{"compound": "GaBP2", "space_group": "P-4m2", "system": "substitutional Si impurity at the P site, 1 out of 16", "method": "DFT-r2SCAN", "a [Å]": 3.475, "unit-cell parameter c [Å]": 5.188, "average distance from the dopant site to its 4 nearest neighbors [Å]": 2.205, "change in average atomic volume [%]": 0.167}
{"compound": "Cu17In2", "space_group": "R-3m", "system": "substitutional Pd impurity at the Cu site (14-fold site), 1 out of 34", "method": "DFT-r2SCAN", "a [Å]": 8.313, "unit-cell parameter c [Å]": 12.39, "average distance from the dopant site to its 14 nearest neighbors [Å]": 2.724, "change in average atomic volume [%]": 0.511}
{"compound": "PtAu2Zn", "space_group": "P4mm", "system": "substitutional Mg impurity at the Zn site, 1 out of 8", "method": "DFT-r2SCAN", "a [Å]": 2.888, "unit-cell parameter c [Å]": 7.666, "average distance from the dopant site to its 12 nearest neighbors [Å]": 2.769, "change in average atomic volume [%]": 0.525}
{"compound": "gallium orthotantalate", "space_group": "I41md", "method": "DFT-HSE06", "a [Å]": 6.559, "unit-cell parameter c [Å]": 6.046}
{"compound": "PdZnF6", "space_group": "R-3", "method": "DFT-r2SCAN", "a [Å]": 4.953, "unit-cell parameter c [Å]": 13.65, "experiment": "a = 4.95, c = 13.69 Å (LiSbF6 type)"}
{"compound": "Ba4As2ClI", "space_group": "P2/m", "system": "Se substituting for Cl, 1 in 4", "method": "DFT-HSE06", "a [Å]": 8.374, "lattice parameter b [Å]": 4.736, "unit-cell parameter c [Å]": 8.472, "average distance from the dopant site to its 6 nearest neighbors [Å]": 3.422, "change in average atomic volume [%]": -0.436}
{"compound": "Ba3InSe4Cl", "space_group": "I4/mcm", "system": "substitutional Hg impurity at the In site, 1 out of 4", "method": "DFT-r2SCAN", "a [Å]": 8.593, "unit-cell parameter c [Å]": 15.25, "average distance from the dopant site to its 4 nearest neighbors [Å]": 2.607, "change in average atomic volume [%]": -0.041}
{"compound": "AlBP2", "space_group": "Pmn21", "system": "substitutional Zn impurity at the Al site, 1 out of 8", "method": "DFT-r2SCAN", "a [Å]": 3.414, "lattice parameter b [Å]": 6.365, "unit-cell parameter c [Å]": 5.748, "average distance from the dopant site to its 4 nearest neighbors [Å]": 2.309, "change in average atomic volume [%]": -0.927}